DFT results

## zinc-blende cadmium telluride, point defect F$_\text{i}$, each chemical potential set to the energy per atom of the pure element
r²SCAN+rVV10 with HSE06 band edges results
remark: a lower state may be missing; not checked against measurements
formation energy with Fermi level in mid gap: -2.59 eV
most stable charge with Fermi level in mid gap: -1 e

## galena (lead sulphide) (Fm$\bar{3}$m), point defect Al$_\text{Pb}$, each chemical potential set to the energy per atom of the pure element
r²SCAN+rVV10 with HSE06 band edges results
remark: not checked against measurements
formation energy with Fermi level in mid gap: -0.61 eV
most stable charge with Fermi level in mid gap: 1 e

## 3R-molybdenum(IV) sulfide, point defect Ag$_\text{Mo}$, each chemical potential set to the energy per atom of the pure element
hybrid DFT (HSE06) results
remark: a hybrid suits this metal reservoir poorly; not checked against measurements
formation energy with Fermi level in mid gap: 7.19 eV
most stable charge with Fermi level in mid gap: -1 e
formation energy with Fermi level at valence band top (charge 0): 7.44 eV
formation energy with Fermi level at valence band top (charge -1): 7.84 eV

## rhombohedral BaTiO3 (R3m), Br on O's site, with the pure elements as reservoirs
hybrid DFT (HSE06) results
remark: not checked against measurements
formation energy with Fermi level in mid gap: 3.78 eV
most stable charge with Fermi level in mid gap: 1 e
formation energy with Fermi level at valence band top (charge +1): 1.71 eV
formation energy with Fermi level at valence band top (charge 0): 5.67 eV

## Ga3AlP4 (P-43m), C on P's site, an ordered alloy, with the pure elements as reservoirs
r²SCAN with HSE06 band edges results
remark: not checked against measurements
formation energy with Fermi level in mid gap: 2.25 eV
most stable charge with Fermi level in mid gap: -1 e

## Al$_7$BN$_8$ (Cm), point defect Si$_\text{N}$, ordered alloy, Wyckoff position 2a, neighbors: 1 B + 3 Al, mean distance 1.83 Å, elemental reservoirs
hybrid DFT (HSE06) results
remark: not checked against measurements
formation energy with Fermi level in mid gap: 7.97 eV
most stable charge with Fermi level in mid gap: 3 e
formation energy with Fermi level at valence band top (charge +4): -1.66 eV
formation energy with Fermi level at valence band top (charge +3): 0.40 eV
formation energy with Fermi level at valence band top (charge 0): 8.03 eV
formation energy with Fermi level at valence band top (charge -1): 11.10 eV

## clausthalite (lead(II) selenide), point defect O$_\text{i}$, each chemical potential set to the energy per atom of the pure element
rev-vdW-DF2 with HSE06 band edges results
remark: a lower state may be missing; not checked against measurements
formation energy with Fermi level in mid gap: -0.69 eV
most stable charge with Fermi level in mid gap: -2 e

## rhombohedral LaAlO3 (R-3c), interstitial Ni, with the pure elements as reservoirs
hybrid DFT (HSE06) results
remark: a lower state may be missing; a hybrid suits this metal reservoir poorly; not checked against measurements
formation energy with Fermi level in mid gap: 3.67 eV
most stable charge with Fermi level in mid gap: 1 e
formation energy with Fermi level at valence band top (charge +2): -1.50 eV
formation energy with Fermi level at valence band top (charge +1): 0.93 eV
formation energy with Fermi level at valence band top (charge 0): 5.83 eV

## rhombohedral bismuth(III) telluride, point defect Y$_\text{Bi}$, each chemical potential set to the energy per atom of the pure element
hybrid DFT (HSE06) results
remark: a hybrid suits this metal reservoir poorly; not checked against measurements
formation energy with Fermi level in mid gap: -3.46 eV
most stable charge with Fermi level in mid gap: 0.00 e
formation energy with Fermi level at valence band top (charge 0): -3.46 eV

## MgZnO2 (Pmc21), S on O's site, an ordered alloy, on the 2a site with 2 Mg + 2 Zn neighbours at a mean 1.98 Å, with the pure elements as reservoirs
rev-vdW-DF2 with HSE06 band edges results
remark: not checked against measurements
formation energy with Fermi level in mid gap: 2.92 eV
most stable charge with Fermi level in mid gap: 0.00 e

## ordered In$_{0.25}$Al$_{0.75}$P (P$\bar{4}$3m), point defect Sb$_\text{Al}$, ordered alloy, elemental reference states for all atomic chemical potentials
r²SCAN with HSE06 band edges results
remark: not checked against measurements
formation energy with Fermi level in mid gap: 3.08 eV
most stable charge with Fermi level in mid gap: 1 e

## cubic Sc₂O₃ (Ia3̄, #206), substitutional Na on the Sc site, site 8a, first shell 6 × O at 2.12 Å on average, μi = μi(elemental)
hybrid DFT (HSE06) results
remark: a hybrid suits this metal reservoir poorly; not checked against measurements
formation energy with Fermi level in mid gap: 6.41 eV
most stable charge with Fermi level in mid gap: -2 e
formation energy with Fermi level at valence band top (charge +2): 8.51 eV
formation energy with Fermi level at valence band top (charge +1): 9.10 eV
formation energy with Fermi level at valence band top (charge 0): 9.71 eV
formation energy with Fermi level at valence band top (charge -2): 12.12 eV

## α-molybdenum ditelluride, point defect Li$_\text{i}$, each chemical potential set to the energy per atom of the pure element
hybrid DFT (HSE06) results
remark: a lower state may be missing; not checked against measurements
formation energy with Fermi level in mid gap: -0.56 eV
most stable charge with Fermi level in mid gap: 1 e
formation energy with Fermi level at valence band top (charge +1): -1.17 eV
formation energy with Fermi level at valence band top (charge 0): -0.18 eV

## zinc-blende ZnS (F$\bar{4}$3m), point defect Ir$_\text{Zn}$, each chemical potential set to the energy per atom of the pure element
rev-vdW-DF2 with HSE06 band edges results
remark: not checked against measurements
formation energy with Fermi level in mid gap: 3.87 eV
most stable charge with Fermi level in mid gap: 0.00 e

## BiSbTe$_3$ (P2/m), vanadium incorporated on the bismuth sublattice, ordered alloy, elemental reference states for all atomic chemical potentials
rev-vdW-DF2 with HSE06 band edges results
remark: an unsure finite-size correction; not checked against measurements
formation energy with Fermi level in mid gap: 0.30 eV
most stable charge with Fermi level in mid gap: -1 e

## ordered Mg$_{0.125}$Zn$_{0.875}$Se (F$\bar{4}$3m), point defect Ca$_\text{Zn}$, ordered alloy, Wyckoff position 4b coordinated by 4 Se atoms at 2.47 Å on average, using elemental reservoirs
r²SCAN with HSE06 band edges results
remark: not checked against measurements
formation energy with Fermi level in mid gap: -1.77 eV
most stable charge with Fermi level in mid gap: 0.00 e

## rhombohedral yttrium oxyfluoride (R$\bar{3}$m), point defect Ca$_\text{Y}$, each chemical potential set to the energy per atom of the pure element
r²SCAN with HSE06 band edges results
remark: not checked against measurements
formation energy with Fermi level in mid gap: 2.12 eV
most stable charge with Fermi level in mid gap: -1 e

## α-As2Te3 (C2/m), Cd on As's site, on the 4i site with 6 Te neighbours at a mean 2.87 Å, with the pure elements as reservoirs
r²SCAN+rVV10 with HSE06 band edges results
remark: not checked against measurements
formation energy with Fermi level in mid gap: -0.51 eV
most stable charge with Fermi level in mid gap: -1 e

## Al4Sb3As (P-43m), La on Al's site, an ordered alloy, with the pure elements as reservoirs
rev-vdW-DF2 with HSE06 band edges results
remark: not converged with the cell's size; not checked against measurements
formation energy with Fermi level in mid gap: 0.17 eV
most stable charge with Fermi level in mid gap: 0.00 e

## wurtzite cadmium(II) sulfide (P6$_3$mc), point defect Sc$_\text{Cd}$, each chemical potential set to the energy per atom of the pure element
r²SCAN+rVV10 with HSE06 band edges results
remark: not checked against measurements
formation energy with Fermi level in mid gap: -3.12 eV
most stable charge with Fermi level in mid gap: 1 e

## monoclinic arsenic(III) selenide, point defect Ca$_\text{As}$, 4e site, 3 × Se at avg. 2.42 Å, all Δμ = 0 vs. the pure elements
hybrid DFT (HSE06) results
remark: not checked against measurements
formation energy with Fermi level in mid gap: -2.74 eV
most stable charge with Fermi level in mid gap: -1 e
formation energy with Fermi level at valence band top (charge +3): -3.75 eV
formation energy with Fermi level at valence band top (charge +1): -3.53 eV
formation energy with Fermi level at valence band top (charge -1): -1.72 eV

## ordered In$_{0.25}$Al$_{0.75}$As (P$\bar{4}$3m), point defect Bi$_\text{As}$, ordered alloy, elemental reference states for all atomic chemical potentials
hybrid DFT (HSE06) results
remark: not checked against measurements
formation energy with Fermi level in mid gap: 1.42 eV
most stable charge with Fermi level in mid gap: 0.00 e
formation energy with Fermi level at valence band top (charge 0): 1.42 eV

## ordered Mg$_{0.75}$Cd$_{0.25}$Te (P$\bar{4}$3m), point defect Co$_\text{i}$, ordered alloy, elemental reference states for all atomic chemical potentials
rev-vdW-DF2 with HSE06 band edges results
remark: a lower state may be missing; not checked against measurements
formation energy with Fermi level in mid gap: 2.30 eV
most stable charge with Fermi level in mid gap: 1 e

## tetragonal germanium oxide, vanadium incorporated on the germanium sublattice, each chemical potential set to the energy per atom of the pure element
hybrid DFT (HSE06) results
remark: a hybrid suits this metal reservoir poorly; not checked against measurements
formation energy with Fermi level in mid gap: -2.73 eV
most stable charge with Fermi level in mid gap: 0.00 e
formation energy with Fermi level at valence band top (charge +1): -3.47 eV
formation energy with Fermi level at valence band top (charge 0): -2.73 eV
formation energy with Fermi level at valence band top (charge -1): -0.04 eV

## ordered In$_{0.5}$Al$_{0.5}$P (P$\bar{4}$m2), point defect Pt$_\text{Al}$, each chemical potential set to the energy per atom of the pure element
hybrid DFT (HSE06) results
remark: a hybrid suits this metal reservoir poorly; not checked against measurements
formation energy with Fermi level in mid gap: 1.88 eV
most stable charge with Fermi level in mid gap: -1 e
formation energy with Fermi level at valence band top (charge +1): 1.71 eV
formation energy with Fermi level at valence band top (charge 0): 2.12 eV
formation energy with Fermi level at valence band top (charge -1): 3.01 eV
formation energy with Fermi level at valence band top (charge -2): 4.82 eV